{"formula": "Ag2ZnSiO4", "sg": "No. 82", "case": "B_Si, 1 of 4 replaced", "xc": "DFT-r2SCAN", "a [Å]": 4.913, "length of lattice vector c [Å]": 8.292, "mean distance between the dopant and its 4 nearest neighbours [Å]": 1.487, "volumetric strain based on volume per atom [%]": -3.348}
{"formula": "rhombohedral LaAlO3", "xc": "DFT-HSE06", "a [Å]": 5.358, "length of lattice vector c [Å]": 13.07, "experimental value": "a = 3.792 Å (pseudocubic perovskite, single crystal, pseudocubic cell)"}
{"formula": "Y3ZrAs4", "sg": "No. 65", "case": "Zn_As (next to 4 Y and 2 Zr), 1 of 16 replaced", "xc": "DFT-r2SCAN", "a [Å]": 8.087, "cell length b [Å]": 11.43, "length of lattice vector c [Å]": 4.042, "mean distance between the dopant and its 6 nearest neighbours [Å]": 2.898, "volumetric strain based on volume per atom [%]": 0.015}
{"formula": "Zr4TaNb3N8", "sg": "No. 38", "xc": "DFT-r2SCAN", "a [Å]": 5.527, "cell length b [Å]": 6.146, "length of lattice vector c [Å]": 10.66}
{"formula": "Co2Pd3Ni", "sg": "No. 156", "xc": "DFT-r2SCAN", "a [Å]": 2.654, "length of lattice vector c [Å]": 12.79, "mass density [g/cc]": 10.55, "average nearest-neighbor distance [Å]": 2.528, "minimum interatomic distance [Å]": 2.419}
{"formula": "Cr2Se2ClI", "sg": "No. 25", "xc": "r2SCAN+rVV10", "a [Å]": 3.649, "cell length b [Å]": 5.018, "length of lattice vector c [Å]": 7.975, "mass density [g/cc]": 4.824, "average nearest-neighbor distance [Å]": 2.507, "mean interlayer d-spacing [Å]": 7.975}
{"formula": "CaAl2Te4", "sg": "I422", "xc": "DFT-HSE06", "a [Å]": 8.147, "length of lattice vector c [Å]": 6.677, "mass density [g/cc]": 4.529, "average nearest-neighbor distance [Å]": 2.742, "minimum interatomic distance [Å]": 2.626}
{"formula": "Pt2Ni12Ge7", "sg": "No. 174", "case": "In_Ge (site 1 of 3), 1 of 14 replaced", "xc": "DFT-r2SCAN", "a [Å]": 10.13, "length of lattice vector c [Å]": 2.930, "mean distance between the dopant and its 9 nearest neighbours [Å]": 2.568, "volumetric strain based on volume per atom [%]": 1.298}
{"formula": "Fe3Al2Si3", "sg": "No. 2", "case": "Ta_Fe (12-fold site), 1 of 12 replaced", "xc": "DFT-r2SCAN", "remark": "doubtful", "a [Å]": 4.657, "cell length b [Å]": 6.349, "length of lattice vector c [Å]": 7.538, "mean distance between the dopant and its 12 nearest neighbours [Å]": 2.655, "volumetric strain based on volume per atom [%]": 4.576}
{"formula": "Hf2WPb", "sg": "P4/mmm", "xc": "DFT-r2SCAN", "a [Å]": 3.515, "length of lattice vector c [Å]": 6.597, "mass density [g/cc]": 15.24, "average nearest-neighbor distance [Å]": 2.944, "average distance d_avg from W to the 8 nearest atoms [Å]": 2.902}
{"formula": "Al6N2P3As", "sg": "No. 8", "xc": "DFT-r2SCAN", "a [Å]": 13.57, "cell length b [Å]": 3.628, "length of lattice vector c [Å]": 8.484}
{"formula": "RbAu3Si", "sg": "R3", "case": "Ge substituting for Si, 1 in 7", "xc": "DFT-r2SCAN", "a [Å]": 6.822, "length of lattice vector c [Å]": 8.789, "mean distance between the dopant and its 6 nearest neighbours [Å]": 2.603, "volumetric strain based on volume per atom [%]": 0.744}
{"formula": "MgPrNi4", "sg": "F-43m", "xc": "DFT-PBEsol", "a [Å]": 6.920}
{"formula": "Pd6NiAg", "sg": "No. 123", "xc": "DFT-r2SCAN", "a [Å]": 3.909, "length of lattice vector c [Å]": 7.724}
{"formula": "CaPd2SiP", "sg": "No. 107", "xc": "DFT-PBEsol", "a [Å]": 4.113, "length of lattice vector c [Å]": 9.791, "mass density [g/cc]": 6.254, "average nearest-neighbor distance [Å]": 2.488, "minimum interatomic distance [Å]": 2.242}
{"formula": "NiSeS", "sg": "P213", "xc": "DFT-r2SCAN", "a [Å]": 5.764}